When the reaction Mo((CH3)3CN)(N(CH3)2)* → Mo((CH3)3CN)* + N(CH3)2* on Mo(111) is calculated with harmonic transition-state theory on RPBE//rev-vdW-DF2, the base-10 logarithm of the forward reaction rate constant in s⁻¹ at 200 °C is 6.0, the base-10 logarithm of the forward reaction rate constant in s⁻¹ at 300 °C is 7.2, the base-10 logarithm of the forward reaction rate constant in s⁻¹ at 400 °C is 8.1 and the log₁₀(k_−1/s⁻¹), reverse step, per site with θ = 1 for each reacting adsorbate, T = 300 °C is 11.1.
We ran harmonic transition-state theory on rev-vdW-DF2 on the loss of one I atom from adsorbed AlFI2 to the Al/Rh-terminated RhAl(110) surface, leaving AlFI* and I* (remark: this method missed its lab check on barriers; a bond is so stretched that an adsorbate may be little more than its pieces) and found that its base-10 logarithm of the forward reaction rate constant in s⁻¹ at 200 °C is 10.7, its base-10 logarithm of the forward reaction rate constant in s⁻¹ at 300 °C is 11.0 and its base-10 logarithm of the forward reaction rate constant in s⁻¹ at 400 °C is 11.3.
We ran harmonic transition-state theory on rev-vdW-DF2 on CCCCC* → CCC* + C2* on Al/Ni-terminated NiAl(110) (remark: this method missed its lab check on barriers) and found that its base-10 logarithm of the forward reaction rate constant in s⁻¹ at 200 °C is -1.6, its base-10 logarithm of the forward reaction rate constant in s⁻¹ at 300 °C is 0.8, its base-10 logarithm of the forward reaction rate constant in s⁻¹ at 400 °C is 2.5 and its log₁₀(k_−1/s⁻¹), reverse step, per site with θ = 1 for each reacting adsorbate, T = 300 °C is 3.4.
We ran harmonic transition-state theory on RPBE//rev-vdW-DF2 on the reaction NH3* + Cl* → NH2* + HCl* on Si-terminated ZrSi2(021) (axes c < a < b) and found that its lg(k_f/s⁻¹) at 200 °C, site-normalised, unit coverages is -0.1, its lg(k_f/s⁻¹) at 300 °C, site-normalised, unit coverages is 2.1, its lg(k_f/s⁻¹) at 400 °C, site-normalised, unit coverages is 3.7 and its log₁₀(k_−1/s⁻¹), reverse step, per site with θ = 1 for each reacting adsorbate, T = 300 °C is 8.8.
When the surface reaction CH2NH2(a) → CH2NH(a) + H(a) on the Si termination of TiSi(210) (unit cell axes b < c < a) is calculated with harmonic transition-state theory on rev-vdW-DF2 (remark: this method missed its lab check on barriers), the base-10 logarithm of the forward reaction rate constant in s⁻¹ at 200 °C is 3.2, the base-10 logarithm of the forward reaction rate constant in s⁻¹ at 300 °C is 4.9, the base-10 logarithm of the forward reaction rate constant in s⁻¹ at 400 °C is 6.2 and the log₁₀(k_−1/s⁻¹), reverse step, per site with θ = 1 for each reacting adsorbate, T = 300 °C is 3.7.
When MoCl5* dissociation into MoCl4* and Cl* on the Si-terminated (112) surface of tetragonal MoSi2 with 19.4 preadsorbed Mo atoms per nm² (1.24 nm² cell) is calculated with harmonic transition-state theory on r2SCAN+rVV10//rev-vdW-DF2 (remark: the same calculation in rev-vdW-DF2 missed its lab check on clean surfaces' barriers; the surface itself rearranges; the layer rearranges into a lower form than its reference; an adsorbed state may be short-lived; it may split as it lands; the saddle has no imaginary mode on a rigid slab; may be too fast, as any rise to the separated fragments isn't counted; further bonds break past the saddle), the base-10 logarithm of the forward reaction rate constant in s⁻¹ at 200 °C is 10.2, the base-10 logarithm of the forward reaction rate constant in s⁻¹ at 300 °C is 10.6 and the base-10 logarithm of the forward reaction rate constant in s⁻¹ at 400 °C is 11.0.
We ran harmonic transition-state theory on r2SCAN+rVV10//rev-vdW-DF2 on dissociation of adsorbed AlCl3F into adsorbed AlCl3 and an adsorbed F atom on Al-terminated γ-TiAl(110) (remark: the same calculation in rev-vdW-DF2 missed its lab check on barriers; the slab's lower magnetic state isn't used) and found that its base-10 logarithm of the forward reaction rate constant in s⁻¹ at 200 °C is 9.0, its base-10 logarithm of the forward reaction rate constant in s⁻¹ at 300 °C is 9.7, its base-10 logarithm of the forward reaction rate constant in s⁻¹ at 400 °C is 10.2 and its log₁₀(k_−1/s⁻¹), reverse step, per site with θ = 1 for each reacting adsorbate, T = 300 °C is 10.0.
When the reaction Ru(dmbd)(CO)3* → Ru(dmbd)(CO)2* + CO* on Ru(0001) precovered with 1.3 dmbd per nm² (1.59 nm² cell, dmbd: 2,3-dimethylbutadiene) is calculated with harmonic transition-state theory on r2SCAN+rVV10//rev-vdW-DF2 (remark: the same calculation in rev-vdW-DF2 missed its lab check on clean surfaces' barriers; a ligand is bound by another atom than usual; may be too fast, as any rise to the separated fragments isn't counted), the base-10 logarithm of the forward reaction rate constant in s⁻¹ at 200 °C is 11.7, the base-10 logarithm of the forward reaction rate constant in s⁻¹ at 300 °C is 12.1 and the base-10 logarithm of the forward reaction rate constant in s⁻¹ at 400 °C is 12.3.